Computed values

When khatyrkite (Al2Cu) is calculated with r2SCAN+D3(BJ), the DOS near EF (about ±0.2 eV) is 0.317 states/eV per atom. We ran rSCAN on Sn2Ge2S3Te [Pm] (remark: doubtful) and found that its electron band mass is 0.24 m_0. We ran r²SCAN on the (11-20) surface of lithium zinc antimonide LiZnSb [P63mc] (8.7 Å slab) and found that its calculated bandgap is 0.9 eV. We ran PBE0@PBE on Bi4SSe5 [Pm] and found that its calculated bandgap is 1.2 eV. When As5Ga6N [P31m] is calculated with MACE-MPA-0+D3(BJ) (machine-learned potential), the volume is 21 Å³/atom. When the (111) intermetallic AgSn2 surface [Fm-3m] (15.7 Å slab) is calculated with PBE, the γ_surf is 0.4 J m⁻². We ran PBEsol on the (110) CsCl-type AlNi surface (4.0 Å slab) and found that its γ_surf is 1.9 J m⁻². We ran PBEsol on a substitutional S impurity at the N site (site 2 of 2) in δ3-MoN (sublattice concentration 1/16) and found that its cell parameter a is 5.731 angstrom, its unit cell dimension c is 5.686 angstrom, its average bond length at the dopant site (6 nearest neighbors) is 2.352 angstrom and its ΔV/V (per-atom volumes) is 2.737 %. We ran PBEsol+D3(BJ) on the (11-20) Li2Na2SeTe surface [R3m] (9.4 Å slab) and found that its E_vac − E_CBM is 2.2 eV. We ran PBE on NaLiTaNbO6 [C2] and found that its ρ is 4.964 g cm⁻³, its mean distance to the closest neighbouring atom is 2.004 angstrom, its cell parameter a is 5.179 angstrom, its unit-cell edge length b is 9.744 angstrom, its unit cell dimension c is 5.373 angstrom and its angle β between the conventional lattice vectors a and c is 99.45 deg. We ran PBEsol on intermetallic Au2Cu2InSn3 [P3m1] and found that its E_f is -0.2 eV/atom. When C8NbSi4Ta3 [P3m1] is calculated with PBEsol, the DOS near EF (about ±0.4 eV) is 0.240 states/eV per atom. We ran vdW-DF on the (111) intermetallic Ag3Zn surface [Pm-3m] (11.5 Å slab) and found that its calculated bandgap is 0.0 eV. We ran HSE06@PBE on the (010) Ga2GeO7Si surface [Cm] (12.4 Å slab) and found that its ionization energy is 9.0 eV. When the (110) ClCsFRb surface [P4mm] (12.6 Å slab) is calculated with BLYP, the calculated minimum vertical band gap is 4.663 eV. When TaNbAsP [Imm2] is calculated with PET-OMat-S (machine-learned potential), the volume is 17 Å³/atom. We ran SCAN on the (100) Al2AsBP2 surface [Imm2] (7.3 Å slab) and found that its ionization energy is 5.8 eV. When the (11-20) surface of TaVN2 [P-6m2] (7.1 Å film) is calculated with PBEsol, the mean distance to the closest neighbouring atom is 2.022 angstrom, the slab thickness between the outermost nuclei is 5.653 angstrom and the shortest interatomic distance is 1.906 angstrom. We ran PBEsol on the manganese iron cobalt boride Mn3FeCo4B4 [Amm2] and found that its volume is 9 Å³/atom. We ran Tersoff (force field) on GeSi [Cmc21] and found that its volume is 21 Å³/atom. We ran PBEsol on the (001) rock salt ClCs surface (13.8 Å slab) and found that its ionization energy is 5.8 eV. Experimentally, ClCs (Pm-3m) has an ionisation energy of 7.71 eV (photoelectric threshold). When the (11-20) surface of ScAlO3 [R3c] (7.6 Å film) is calculated with RPBE (remark: doubtful: it includes the strain energy of another functional's geometry), the γ_surf is 1.1 J m⁻². When intermetallic Co2Cu [P-3m1] is calculated with PBE (remark: doubtful: it includes the strain energy of another functional's geometry), the E_f is 0.1 eV/atom. When the (100) surface of GdNiSi [P4/nmm] (6.0 Å film) is calculated with PBEsol, the highest spin magnetic moment among all atomic sites is 6.847 μB. When a substitutional Pb impurity at the Hf site in hafnium zirconium titanium nitride HfZrTi2N4 [P2/m] (sublattice concentration 1/4) is calculated with MACE-MPA-0 (machine-learned potential), the substitutional energy is 7.1 eV. When a nanosheet of BiSbSeTe2 [R3m] (1 layer thick) is calculated with PBE+D3(BJ), the cleavage energy is 0.5 J m⁻². When the indium aluminum bromide InAlBr4 [P-1] is calculated with B3LYP, the calculated bandgap is 3.3 eV. We ran MACE-MPA-0 (machine-learned potential) on the (11-20) Hg2S2SeZn surface [P3m1] (4.2 Å slab) and found that its γ_surf is 0.1 J m⁻². We ran LDA on a substitutional As impurity at the S site (next to 3 Nb) in MoNbSSe3 [P3m1] (sublattice concentration 1/6) and found that its DOS near EF (about ±0.4 eV) is 0.395 states/eV per atom. We ran PBEsol+D3(BJ) on a nanosheet of ILiO4 [I41/a] (number of layers: 2) and found that its calculated minimum vertical band gap is 2.166 eV. We ran r²SCAN on a neutral Li-on-Sn antisite (next to 13 Li and 1 Sn) in Li7Sn2 [Cmmm] (36-atom cell, Sn-rich) and found that its formation energy E_f is 2.1 eV. When a sheet of Al3GaN4 is calculated with r²SCAN (remark: doubtful: the cell and its end members may not have kept one structure), the mixing enthalpy ΔH_mix with respect to AlN and GaN in the same 2D structure is 2.654 meV/atom.